Compound  Space group  Method  Iridium electric field gradient (Vzz) [×10²¹ V/m²]  Iridium electric field gradient (EFG) asymmetry parameter  Ir quadrupolar coupling constant CQ (absolute value) [MHz]  Highest Ir NQR frequency [MHz]
Y2Ir2Al  No. 71  DFT-r2SCAN  -39.0  0.65  770  412